At the DFT (r2SCAN) level, Al2Au8Si in Immm, No. 71 shows a reflectance at 450 nm of 61 %, a reflectance at 550 nm of 64 %, a reflectance at 633 nm of 66 % and a reflectance at 650 nm of 66 %.
According to DFT (r2SCAN), Zn2PdSc3 in P-3m1, No. 164 has a Fermi-level DOS projected onto Sc 3d orbitals (per eV per Sc atom) of 0.85, a Fermi-level DOS projected onto Pd 4d orbitals (per eV per Pd atom) of 0.19 and a Fermi-level DOS projected onto Zn 3d orbitals (per eV per Zn atom) of 0.014.
According to DFT (r2SCAN), Ga3Pt3Mg in R-3, No. 148 has a small-sphere absorption in water over the 400–700 nm range of 13 μm²/μm³ and a small-sphere absorption in water over the 700–1350 nm range of 4.7 μm²/μm³.
According to DFT (r2SCAN), TiAl2SrO6 in C2/c, No. 15 has an energy separation between the two highest valence bands of 0.00 eV.